Calculated properties

formula; theory; remark; result
substitutional defect Al_Sn in an unsupported SnO sheet one monolayer thick; rev-vdW-DF2; -; q at EF = E_VBM + Eg/2 1 e
free-standing pentagonal PdS2 ML with Se on one S site; r2SCAN+rVV10; -; q at EF = E_VBM + Eg/2 0.00 e
substitutional Sc on the Se site in freestanding 2H-WSe2 monolayer; rev-vdW-DF2; -; q at EF = E_VBM + Eg/2 0.00 e
substitutional W on the Se site in freestanding 2H-MoSe2 monolayer; dielectric-dependent range-separated hybrid r2SCAN; -; "q at EF = E_VBM + Eg/2 0.00 e; highest stable charge state 1 e; q_min (stable charge states) -1 e"
substitutional molybdenum on the tungsten sublattice of a suspended 2H-WS2 monolayer at 2% compressive biaxial strain; HSE06; -; "q at EF = E_VBM + Eg/2 0.00 e; sole stable charge state 0.00 e"
adsorbed Ni atom on suspended monolayer GeS with the puckered, black-phosphorus-like structure; HSE06; -; "q at EF = E_VBM + Eg/2 0.00 e; highest stable charge state 1 e; q_min (stable charge states) -1 e"
F adatom on a freestanding 2H-WTe2 monolayer; rev-vdW-DF2; -; q at EF = E_VBM + Eg/2 -1 e
an adatom of Mo on free-standing monolayer MoSi2N4; r2SCAN+rVV10; -; q at EF = E_VBM + Eg/2 0.00 e
In atom adsorbed on the surface of a freestanding 1T-ZrS2 monolayer; r2SCAN+rVV10; -; q at EF = E_VBM + Eg/2 1 e
substitutional Al on the Sn site in a freestanding puckered SnSe monolayer; r2SCAN+rVV10; a further charge may be stable; q at EF = E_VBM + Eg/2 1 e
an adatom of N on free-standing monolayer 1T-PtS2; r2SCAN+rVV10; -; q at EF = E_VBM + Eg/2 0.00 e
Cr on Mo's site in free-standing monolayer MoSSe (Janus 2H); HSE06; -; "q at EF = E_VBM + Eg/2 0.00 e; highest stable charge state 0.00 e; q_min (stable charge states) -1 e"